Calculated properties

| Compound | Symmetry | System | Theory | Remark | ΔEf [eV/atom] |
|---|---|---|---|---|---|
| cubic CsKSiF₆ | #216 | - | LAK | - | -3.41 |
| monoclinic CsK₂Cl₃ | #12 | - | LDA | - | -2.09 |
| monoclinic Zr₆CN₅ | #12 | - | LDA | - | -2.00 |
| Sb2Se3 | Pnma | sheet, 1 layer | PBE+D3 | doubtful: it includes the strain energy of another functional's geometry | -0.16 |
| ordered HfPtSe₀.₅S₃.₅ | - | nanosheet | GGA-PBEsol | - | -0.98 |
| orthorhombic ordered Sc₀.₈In₀.₂N | #71 | - | GGA-PBEsol | - | -1.62 |
| monoclinic ordered ScNbAl₁.₅Ga₀.₅Sb₂ | #8 | - | MACE-MPA-0 (machine-learned potential) | - | -0.27 |
| Y2Sc2HfZrO10 | Cm | - | GGA-PBE | - | -3.55 |
| CoCu3 | Pm-3m | - | MACE-MPA-0 (machine-learned potential) | - | 0.16 |
| SnPbSTe | R3m | - | LDA | doubtful: it includes the strain energy of another functional's geometry | -0.41 |
| orthorhombic TaSb₃O₈F₄ | #69 | - | SevenNet-0 (machine-learned potential) | - | -1.80 |
| monoclinic Na₂Li₂InVO₆ | #8 | - | GGA-PBEsol | - | -1.95 |